## BeHgS$_4$Zn$_2$ in R3m, rhombohedral, (11-20)-oriented surface, t$_{film}$ = 5.6 Å
r2SCAN results
surface energy γ: 0.39 J m⁻²

## OZr$_3$, (11-20) film, roughly 11 Å in thickness, outermost Zr sites occupied by Sn
HSE06 results
calculated bandgap: 0.00 eV

## In4P3Sb in R3m, (11-20) surface, 6.4 Å film
SCAN+rVV10 results
calculated bandgap: 0.73 eV

## HfCoPtIn in R3m, Hg substituting for In, 1 in 8
HSE06 results
density of states within about 0.4 eV of the Fermi energy: 0.225 states/eV per atom
total spin moment m$_s$ of the cell: 0.037 μ_B
highest spin magnetic moment among all atomic sites: 1.869 μ_B

## GaMn$_2$W in P4/mmm, tetragonal, (110)-oriented surface, t$_{film}$ = 4.2 Å
PBEsol results
WF: 4.87 eV

## AlKS$_2$ in C2, monoclinic, neutral V$_\text{K}$, 32-atom simulation cell
r2SCAN results
mean radial shift ⟨Δr⟩ of the defect's first neighbours (negative if inward): -0.056 Å
greatest distance moved by any host atom: 0.249 Å

## AlCaPdSi$_2$ in I-4m2, tetragonal, (100)-oriented surface, t$_{film}$ = 4.1 Å
r2SCAN results
surface energy γ: 1.20 J m⁻²

## Pd$_3$V in P6$_3$/mmc, hexagonal
HSE06 results
remark: doubtful: the run may have ended in a false, metastable or unconverged electronic or spin state
density of states within about 0.4 eV of the Fermi energy: 0.560 states/eV per atom
DOS spin polarization near E$_F$: 53.50 %
highest spin magnetic moment among all atomic sites: 2.153 μ_B

## Cs2ThBr5I in I4mm, No. 107, neutral H interstitial defect, 36-atom cell, from the pure elements
r2SCAN+D3(BJ)-ATM results
remark: doubtful: it includes the strain energy of another functional's geometry
E$_{form}$: 2.24 eV

## AuBa$_2$GeIr in P4/nmm, tetragonal
HSE12s results
calculated bandgap: 0.00 eV

## ordered In$_{0.5}$Ga$_{0.5}$P in R3m, rhombohedral
r2SCAN+D4 results
calculated largest eigenvalue gap in the neighborhood of the Fermi level: 1.160 eV
calculated highest occupied to lowest unoccupied eigenvalue gap: 1.160 eV
expt.: In0.5Ga0.5P (alloy, F-43m): band gap 1.98 eV

## LaNiO$_4$Sr in I4mm, tetragonal, Co$_\text{Ni}$, sublattice concentration 1/5
HSE06 results
remark: doubtful: it includes the strain energy of another functional's geometry
energy of substitution: -0.72 eV